DFT results

We ran HSE06 on HgScAu (space group Cmcm) and found that its formation energy is -0.6 eV per atom. We ran SevenNet-l3i5 (machine-learned potential) on monteponite (cadmium oxide) (biaxial ε∥ = -0.8%, (001) plane) and found that its energy relative to the unstrained cell is 0.935 meV/atom and its mean in-plane stress, positive in tension is -1.396 GPa. We ran r²SCAN on Sn4SiCGe4 (space group P1) (3 GPa) and found that its longest distance from C to its first shell of neighbours is 1.881 Å and its change in volume is -3.798 %. We ran HSE06+D3(BJ) on bismuth diselenide (space group C2/m) (+1.5% equibiaxial strain in (001), other strain components zero) and found that its calculated band gap is 1.3 eV.